First-principles data

Compound & System & Method & Remark & Result \\
\hline
amorphous InGaZnO4 & O atom (bonded to 1 Ga and 2 Zn; 3.97 Å from the defect) at an O vacancy (charge 0; the missing O was bonded to 1 In, 1 Ga and 1 Zn; nearest metals Zn at 1.6 Å, Ga at 1.9 Å, In at 1.9 Å, Ga at 2.6 Å and Ga at 3.0 Å) & HSE06 on r²SCAN geometries & such values missed their lab check; a learned potential made the glass & quadrupole coupling C_Q of ¹⁷O 4.25 MHz \\
a-GaZnO (Ga:Zn = 1:5) & O atom (bonded to 1 Ga and 3 Zn; 3.09 Å from the defect) at an O vacancy (charge +2; the missing O was bonded to 4 Zn; nearest metals Zn at 1.9 Å, Zn at 2.4 Å, Zn at 2.7 Å, Zn at 2.8 Å and Ga at 3.1 Å) & r2SCAN & such values missed their lab check; a learned potential made the glass; includes a lasting rearrangement of the glass & quadrupole coupling C_Q of ¹⁷O 2.02 MHz; field-gradient asymmetry η 0.39 \\
a-In–Ga–Zn–O with cation ratio In:Ga:Zn = 3:1:1 & O atom (of a hydroxyl; neighbours In at 2.18 Å (which has 6 O), In at 2.30 Å (6 O), In at 2.42 Å (5 O); H at 0.972 Å; 0.97 Å from the defect) at interstitial H (charge -1; as a hydroxyl; nearest metals In at 2.7 Å, In at 2.8 Å, In at 2.9 Å, In at 3.0 Å and Zn at 3.1 Å) & r2SCAN & such values missed their lab check; a learned potential made the glass; metals trap two of the electrons, and in HSE06 such forms are almost never as stable as charge +1; includes a lasting rearrangement of the glass & quadrupole coupling C_Q of ¹⁷O -6.77 MHz; field-gradient asymmetry η 0.28 \\
amorphous In-Ga-Zn oxide (In:Ga:Zn = 1:3:2) & O atom (bonded to 2 Ga and 1 Zn at 1.81 to 1.91 Å), defect-free, quenched sample 1 & LAK on r²SCAN geometries & such values missed their lab check; a learned potential made the glass & quadrupole coupling C_Q of ¹⁷O 4.66 MHz \\
a-In–Ga–Zn–O with cation ratio In:Ga:Zn = 1:1:2 & O atom (bonded to 1 In and 2 Zn at 1.94 to 2.04 Å), pristine, quenched model 1 & r²SCAN with semicore states & such values missed their lab check; a learned potential made the glass; the sign means little, as η is near 1 & quadrupole coupling C_Q of ¹⁷O -4.90 MHz \\
a-In–Ga–Zn–O with cation ratio In:Ga:Zn = 4:2:3 & O atom (bonded to 1 In, 1 Ga and 2 Zn at 1.90 to 2.19 Å), pristine, quenched model 1 & r²SCAN with semicore states & such values missed their lab check; a learned potential made the glass & quadrupole coupling C_Q of ¹⁷O 2.71 MHz \\
a-InGaO (In:Ga = 3:1) & O atom (bonded to 3 In; 3.34 Å from the defect) at an O vacancy holding one H (charge +1; as H on metal; the missing O was bonded to 3 In and 1 Ga; nearest metals In at 2.0 Å, In at 2.2 Å, In at 2.3 Å, Ga at 2.9 Å and In at 3.7 Å) & HSE06 on r²SCAN geometries & such values missed their lab check; a learned potential made the glass & quadrupole coupling C_Q of ¹⁷O 6.10 MHz \\
a-GaZnO (Ga:Zn = 5:1) & O atom (bonded to 3 Ga; 2.84 Å from the defect) at an O vacancy holding two H (charge 0; as two H on metals; the missing O was bonded to 2 Ga and 2 Zn; nearest metals Zn at 1.8 Å, Ga at 2.0 Å, Ga at 2.1 Å, Zn at 2.3 Å and Ga at 3.3 Å) & r2SCAN & such values missed their lab check; a learned potential made the glass & quadrupole coupling C_Q of ¹⁷O -5.15 MHz; field-gradient asymmetry η 0.85 \\
a-InZnO (In:Zn = 1:3) & O atom (bonded to 4 Zn; 3.13 Å from the defect) at interstitial H (charge -1; as a hydroxyl; nearest metals Zn at 2.2 Å, Zn at 2.4 Å, Zn at 2.4 Å, In at 2.6 Å and Zn at 2.7 Å) & HSE06 on r²SCAN geometries & such values missed their lab check; a learned potential made the glass; it may ionize in a larger cell; metals trap two of the electrons, and in HSE06 such forms are almost never as stable as charge +1; includes a lasting rearrangement of the glass & quadrupole coupling C_Q of ¹⁷O -2.56 MHz \\
a-In–Ga–Zn–O with cation ratio In:Ga:Zn = 3:1:2 & O atom (bonded to 2 In, 1 Ga and 1 Zn; to 1 In, 1 Ga and 1 Zn without the defect; 2.54 Å from the defect) at an O vacancy holding one H (charge +1; as H on metal; the missing O was bonded to 2 In, 1 Ga and 1 Zn; nearest metals Zn at 1.8 Å, In at 2.0 Å, In at 2.1 Å, Ga at 2.8 Å and Ga at 3.5 Å) & HSE06 on r²SCAN geometries & such values missed their lab check; a learned potential made the glass & quadrupole coupling C_Q of ¹⁷O 4.10 MHz \\
a-InGaO (In:Ga = 1:5) & O atom (bonded to 3 Ga at 1.85 to 1.96 Å) (the lower in coupling of 2 such), pristine, quenched model 1 & r2SCAN & such values missed their lab check; a learned potential made the glass & quadrupole coupling C_Q of ¹⁷O 4.80 MHz; field-gradient asymmetry η 0.35 \\
a-In–Ga–Zn–O with cation ratio In:Ga:Zn = 2:1:2 & O atom (bonded to 3 In and 1 Ga; 3.66 Å from the defect) at an O vacancy holding two H (charge +2; as one H on metal and a hydroxyl; the missing O was bonded to 2 In, 1 Ga and 1 Zn; nearest metals Zn at 1.9 Å, In at 2.2 Å, Ga at 2.4 Å, In at 2.6 Å and Zn at 3.2 Å) & LAK on r²SCAN geometries & such values missed their lab check; a learned potential made the glass & quadrupole coupling C_Q of ¹⁷O 2.31 MHz \\
a-In–Ga–Zn–O with cation ratio In:Ga:Zn = 1:3:6 & O atom (bonded to 2 In and 1 Zn at 1.90 to 2.08 Å), pristine, quenched model 1 & LAK on r²SCAN geometries & such values missed their lab check; a learned potential made the glass; the sign means little, as η is near 1 & quadrupole coupling C_Q of ¹⁷O 4.19 MHz \\
amorphous Ga-Zn oxide (Ga:Zn = 1:1) & O atom (bonded to 3 Ga; 2.78 Å from the defect) at interstitial H (charge -1; as a hydroxyl; nearest metals Ga at 2.5 Å, Ga at 2.5 Å, Zn at 2.5 Å, Zn at 2.6 Å and Zn at 2.8 Å) & LAK on r²SCAN geometries & such values missed their lab check; a learned potential made the glass; metals trap two of the electrons, and in HSE06 such forms are almost never as stable as charge +1 & quadrupole coupling C_Q of ¹⁷O 4.97 MHz \\
a-In–Ga–Zn–O with cation ratio In:Ga:Zn = 2:3:1 & O atom (bonded to 1 In, 1 Ga and 1 Zn at 1.80 to 2.16 Å), pristine, quenched model 1 & HSE06 on r²SCAN geometries & such values missed their lab check; a learned potential made the glass & quadrupole coupling C_Q of ¹⁷O 4.27 MHz \\
amorphous In-Ga-Zn oxide (In:Ga:Zn = 5:1:6) & O atom (bonded to 1 In and 3 Zn; 3.06 Å from the defect) at interstitial H (charge +1; as a hydroxyl; nearest metals Zn at 2.2 Å, Zn at 2.3 Å, Zn at 2.4 Å, In at 2.8 Å and In at 2.9 Å) & r2SCAN & such values missed their lab check; a learned potential made the glass; the sign means little, as η is near 1 & quadrupole coupling C_Q of ¹⁷O 2.19 MHz; field-gradient asymmetry η 0.93 \\
amorphous Ga2O3 & O atom (bonded to 3 Ga; 2.83 Å from the defect) (the higher in coupling of 2 such) at an O vacancy holding one H (charge +1; as H on metal; the missing O was bonded to 3 Ga; nearest metals Ga at 1.8 Å, Ga at 2.0 Å, Ga at 2.9 Å, Ga at 3.0 Å and Ga at 3.4 Å) & r2SCAN & such values missed their lab check; a learned potential made the glass & quadrupole coupling C_Q of ¹⁷O 5.22 MHz; field-gradient asymmetry η 0.80 \\
a-In–Ga–Zn–O with cation ratio In:Ga:Zn = 2:1:1 & O atom (bonded to 3 In; 2.52 Å from the defect) at interstitial H (charge -1; as H on metal; nearest metals In at 1.9 Å, In at 1.9 Å, In at 2.9 Å, Zn at 3.3 Å and Ga at 3.4 Å) & HSE06 on r²SCAN geometries & such values missed their lab check; a learned potential made the glass; usually not the lowest form at this charge & quadrupole coupling C_Q of ¹⁷O 5.99 MHz \\
a-In–Ga–Zn–O with cation ratio In:Ga:Zn = 1:4:1 & O atom (bonded to 2 Ga and 1 Zn; 2.92 Å from the defect) at an O vacancy (charge 0; the missing O was bonded to 1 In and 2 Ga; nearest metals Ga at 1.3 Å, Ga at 1.7 Å, In at 2.5 Å, Ga at 3.1 Å and Ga at 3.4 Å) & HSE06 on r²SCAN geometries & such values missed their lab check; a learned potential made the glass; the sign means little, as η is near 1 & quadrupole coupling C_Q of ¹⁷O 4.68 MHz \\
a-In–Ga–Zn–O with cation ratio In:Ga:Zn = 2:1:3 & O atom (bonded to 1 In, 2 Ga and 1 Zn at 1.87 to 2.31 Å), pristine, quenched model 1 & HSE06 on r²SCAN geometries & such values missed their lab check; a learned potential made the glass & quadrupole coupling C_Q of ¹⁷O 2.22 MHz \\
amorphous In2O3 & O atom (bonded to 3 In; 2.56 Å from the defect) at an O vacancy holding one H (charge +1; as H on metal; the missing O was bonded to 4 In; nearest metals In at 2.0 Å, In at 2.1 Å, In at 2.4 Å, In at 2.4 Å and In at 3.7 Å) & r2SCAN & such values missed their lab check; a learned potential made the glass & quadrupole coupling C_Q of ¹⁷O 4.42 MHz; field-gradient asymmetry η 0.33 \\